Calculated properties

amorphous InGaZnO₄, In atom (bonded to 5 O at 2.06 to 2.26 Å), melt-quench model no. 8, without defects | DFT-r2SCAN (remark: such values missed their lab check, which had only other elements; a learned potential made the glass) | quadrupole coupling C_Q of ¹¹⁵In -225 MHz | field-gradient asymmetry η 0.67